MS0 predicts that the point defect As_Ge (9-fold site) in monoclinic Au₂Sr₂Ge₃ (P2₁/m, monoclinic) (1/12 substitution) has an electronic density of states near the Fermi level (within about 0.4 eV) of 0.277 states/eV per atom.

r2SCAN+SOC predicts that the point defect Co_Au in cubic Au (Im-3m, cubic) (doped with 6.25% cobalt) has an electronic density of states near the Fermi level (within about 0.4 eV) of 0.313 states/eV per atom, a total spin moment m_s of the cell of 2.132 μ_B, a maximum local spin moment of 2.084 μ_B and a maximum on-site orbital magnetic moment (absolute value) of 0.051 μ_B.

r2SCAN+rVV10 gives the point defect Zr_Nb (next to 12 Co and 4 Nb) in trigonal Co₈Nb₃Ti (P3m1, trigonal) (1/9 substitution) (remark: doubtful) an electronic density of states near the Fermi level (within about 0.4 eV) of 1.228 states/eV per atom, a degree of spin polarisation around E_F of -19.78 %, a total spin moment m_s of the cell of 34.56 μ_B and a maximum local spin moment of 1.742 μ_B.

r2SCAN+rVV10 predicts that Si substituting for Cr in C15 NbCr2 (Fd-3m) (1 in 16) has an electronic density of states near the Fermi level (within about 0.4 eV) of 0.878 states/eV per atom.